Computed values

Br5 Cu3 Mg1 (Cm, no. 8) | r²SCAN+rVV10 | ΔE_f -0.7 eV per atom
Br1 I1 V1 (I4_1md, no. 109) | r²SCAN+U | ΔE_f -1.0 eV per atom
F2 Hg7 O6 (C2, no. 5) | r²SCAN+rVV10 | ΔE_f -0.7 eV per atom
Mn6As2Se3 (R3m) | r²SCAN+rVV10 | ΔE_f -0.7 eV per atom
Ir1 O4 V1 (P-42_1m, no. 113) | r²SCAN+rVV10 | ΔE_f -1.8 eV per atom
B2 Ca3 N4 (C2/m, no. 12) | r²SCAN | ΔE_f -1.3 eV per atom; vs experimental value: B2 Ca3 N4 (phase not stated): formation enthalpy = -1062.1 kJ/mol (298 K, oxide melt solution calorimetry)
Be2 Ge1 O4 (I-42d, no. 122) | r²SCAN | ΔE_f -2.4 eV per atom
Ca1 Cu2 Ga1 (P6_3/mmc, no. 194) | r²SCAN | ΔE_f -0.3 eV per atom
Cl6 Mg2 Ra1 (P-31m, no. 162) | r²SCAN+rVV10 | ΔE_f -2.4 eV per atom
K2CoPdF6 (P4/mmm) | r²SCAN+U | ΔE_f -2.4 eV per atom
Bi1 Ca1 N1 O4 (Cm, no. 8) | HSE06 | ΔE_f -1.4 eV per atom
Ge1 O6 Sr1 Te1 (P312, no. 149) | PBE | ΔE_f -1.8 eV per atom